According to r2SCAN meta-GGA, N on O's site in amorphous InGaZnO4 of low density (5.53 g/cm³) (charge 0, with N bonded to Zn at 1.95 Å, In at 2.08 Å, In at 2.15 Å) (remark: a learned potential made the glass) has a Bader charge on that N atom of -1.08 e.
According to r2SCAN meta-GGA, the N_O defect in amorphous In₂O₃ (charge state q = 0, N with In neighbors at 2.14 Å, 2.14 Å and 2.20 Å) (remark: a learned potential made the glass) has a Bader charge on that N atom of -1.06 e.
At the r2SCAN meta-GGA level, a substitutional nitrogen impurity (N_O) in an amorphous oxide of In and Ga in the atomic ratio 2:1 (in the 0 charge state, where nitrogen bonds to gallium at 1.94 Å and to indium atoms at 2.08 and 2.19 Å) (remark: a learned potential made the glass) shows a Bader charge on that N atom of -1.14 e.
At the r2SCAN meta-GGA level, N on O's site in amorphous In-Ga-Zn oxide (In:Ga:Zn = 2:1:3) (charge 0, with N bonded to Zn at 1.96 Å, Zn at 2.06 Å, In at 2.09 Å, In at 2.19 Å) (remark: a learned potential made the glass) shows a Bader charge on that N atom of -1.24 e.
According to r2SCAN meta-GGA, N_O in amorphous In-Ga-Zn-O (In:Ga:Zn = 1:4:1) (charge state q = 0, N with Ga neighbors at 1.88 Å, 1.97 Å and 2.10 Å) (remark: a learned potential made the glass) has a Bader charge on that N atom of -1.20 e.
At the r2SCAN meta-GGA level, N_O in amorphous In-Ga-Zn-O (In:Ga:Zn = 3:2:1) (charge 0, with N bonded to Ga at 1.92 Å, Zn at 1.95 Å, In at 2.24 Å) (remark: a learned potential made the glass) shows a Bader charge on that N atom of -1.13 e.
At the r2SCAN meta-GGA level, a substitutional nitrogen impurity (N_O) in an amorphous oxide of In and Zn in the atomic ratio 2:1 (charge state q = 0, N with In neighbors at 2.08 Å, 2.11 Å and 2.16 Å) (remark: a learned potential made the glass) shows a Bader charge on that N atom of -1.12 e.
At the r2SCAN meta-GGA level, N_O in amorphous In-Ga-Zn-O (In:Ga:Zn = 2:1:1) (charge 0, with N bonded to In at 2.18 Å, In at 2.20 Å, In at 2.20 Å, Zn at 2.22 Å) (remark: a learned potential made the glass) shows a Bader charge on that N atom of -1.20 e.